{"formula": "cubic ZrRh3 (111)/hexagonal MoS2 (0001) interface", "xc": "r2SCAN+rVV10", "shortest interatomic distance across the interface [angstrom]": 2.31, "interface dipole [eV]": -0.255}
{"formula": "Pnma Sb2Se3(101) on F-43m GaP(110), fit 2", "xc": "r2SCAN+rVV10", "work of separation (WoS) [J/m^2]": 0.353, "shortest interatomic distance across the interface [angstrom]": 2.63, "interface dipole [eV]": -0.434}
{"formula": "trigonal MgAl2C2 (10-11)/orthorhombic Sr2Ge (001) interface", "xc": "r2SCAN+rVV10", "work of separation (WoS) [J/m^2]": 0.938, "shortest interatomic distance across the interface [angstrom]": 2.70, "interface dipole [eV]": 0.664}
{"formula": "monolayer GaS on Ir(111)", "xc": "r2SCAN+rVV10 with HSE06 band edges", "remark": "this method failed a lab check: a barrier's change between two contacts, against spectra", "n-type Schottky barrier [eV]": 0.942, "p-type Schottky barrier [eV]": 2.33}
{"formula": "cubic ThSe (100)/cubic ZnS (110)", "xc": "r2SCAN+rVV10 with HSE06 band edges", "remark": "this method failed a lab check: a barrier's change between two metals on one substrate", "n-type Schottky barrier [eV]": 1.11, "p-type Schottky barrier [eV]": 2.30}
{"formula": "Co (0001)/CaF2 (111) interface", "xc": "r2SCAN+rVV10", "interface spacing [angstrom]": 2.37}
{"formula": "cubic InSb (110)/tetragonal Sr3SiO5 (101) interface", "xc": "r2SCAN+rVV10", "work of separation (WoS) [J/m^2]": 0.724, "shortest interatomic distance across the interface [angstrom]": 2.00, "interface dipole [eV]": 1.78}
{"formula": "orthorhombic FeAl6 (100)/rhombohedral MoS2 (0001) interface, fit 2", "xc": "r2SCAN+rVV10", "shortest interatomic distance across the interface [angstrom]": 2.50, "interface dipole [eV]": -0.733}